DFT results

r²SCAN gives ScCo2Pb [Fm-3m] a bulk modulus of 104 GPa.